Computed values

1. RbKNb2O6 (space group #123), uniaxially strained by -0.8% along [001]: TPSS electron effective mass 0.39 m0
2. Pb2HfTiO6 (space group #107): DFT (r2SCAN) (remark: doubtful) electron effective mass 0.98 m0